Computed values

Calculations on the band of the C-H stretch of CH3 bonded to Si (one mode per cell) at the reacting site after the step SiMe3Cl → SiMe3* + Cl* on bare monoclinic HfO2(-111) (1.3 nm² cell) with PBEsol (remark: such values missed their lab check in r2SCAN+rVV10; the product may have lower forms) yield a harmonic wavenumber of 2991 cm-1.